compound  space group  case  theory  remark  result
bulk crystalline PdCl$_2$  Pnnm  etch reaction PdCl2(s) + 2 PEt3(g) → PdCl2(PEt3)2(g)  RPBE//r²SCAN+rVV10  only r2SCAN+rVV10 has a lab check's verdict  overall reaction energy per atom removed -2.32 eV
zinc-blende GaAs  F-43m  interstitial C, charge 0, Cs but nearly C2v symmetry  PBEsol at r²SCAN's lattice  the ground state's spin is unsure  length of the C–As bond at the defect center in a supercell of 64 lattice sites with single-k-point sampling 1.842 Å
β-gallia  C2/m  Li–N defect pair (Li$_\text{Ga}$–N$_\text{O}$), charge 0, spin 1/2, on the O site with 3 Ga at a mean 1.91 Å and the Ga site with 6 O at a mean 2.00 Å, about C1 symmetry, nucleus: Ga with 5 O at 1.94 to 2.03 Å and 1 N at 2.11 Å, 2.11 Å from the atom with the most spin  hybrid DFT (HSE06)  -  ⁶⁹Ga nuclear quadrupole coupling eQV_zz/h 13.4 MHz; asymmetry parameter η 0.81; Voronoi atomic spin population ρ -0.002 electrons; PAW-sphere s spin population of the atom -0.003 electrons; p contribution to the site's PAW-sphere spin magnetisation -0.004 electrons; d-orbital spin population in the atom's PAW sphere 0.002 electrons
amorphous mixed oxide of indium, gallium and zinc in the atomic proportions 3:2:1  -  In atom (bonded to 5 O; 3.56 Å from the defect) at interstitial H (charge -1; as a hydroxyl; nearest metals Ga at 2.4 Å, In at 2.5 Å, In at 2.8 Å, In at 3.0 Å and In at 3.6 Å)  DFT (r2SCAN)  not checked against measurements; a learned potential made the glass; it may ionize in a larger cell; metals trap two of the electrons, and in HSE06 such forms are almost never as stable as charge +1; without the cell's charged background, about 0.2 eV higher per unit of positive charge; with the core hole its sign may differ  In 1s XPS binding energy shift (initial-state approximation) referenced to the mean of all In sites in the defect-free film -0.53 eV; initial-state In 1s core-level shift (CLS) from the same atom's binding energy in the pristine structure -0.35 eV